Computed values

4H-SiC in P6_3mc, #186, vanadium incorporated on the Si sublattice adjacent to Mg incorporated on the Si sublattice, 4H polytype, charge +1, spin 1, on the hexagonal site of Si and the quasi-cubic site of Si, about Cs symmetry, nucleus: V with 4 C at 1.82 to 1.97 Å, part of the defect, 3.82 Å from the atom with the most spin by PBEsol on HSE06 geometries (remark: not checked against measurements) -> ⁵¹V quadrupolar coupling constant 2.03 MHz